Within DFT (r2SCAN), MgPbSSe (P2/m) is found to have a unit-cell edge length a of 6.956 angstrom, a b of 4.018 angstrom and a c of 7.123 angstrom.

a Pt2In3(0001) slab (P-3m1) (11.1 Å thick) was studied in DFT (r2SCAN), where its calculated E_gap equals 0.00 eV.

A neutral Y vacancy in Y2HfP3 (P-3m1) (24-atom cell) was studied in DFT (r2SCAN), where its average outward displacement of the defect's nearest neighbors equals 0.002 angstrom and its displacement d_max of the most displaced host atom equals 0.069 angstrom.

Gallium incorporated on the cobalt sublattice in cubic Laves phase TiCo2 (6.25% Ga-doped) was studied in hybrid DFT (HSE06), where its mean density of states in a window of roughly ±0.4 eV centred on EF equals 0.857 states/eV per atom.